Calculated properties

| formula | space group | case | method | remark | result |
|---|---|---|---|---|---|
| Cd3O2S | Cc | Li on Cd's site, site 4a at 0.06 0.4 0.04 | r2SCAN with HSE06 band edges | - | charge-state transition level (-/0) referenced to the VBM 0.19 eV; charge-state transition level (-/0) under the CBM 0.95 eV |
| SrGa2As2O7 | R32 | O vacancy | hybrid DFT (HSE06) | further charges may be stable; The perfect crystal gains by a distortion that a defect or a carrier set off in another calculation, so it is probably unstable at 0 K, and these numbers are for the undistorted form | charge-state transition level (0/2+) referenced to the VBM 1.14 eV; charge-state transition level (0/2+) under the CBM 4.24 eV |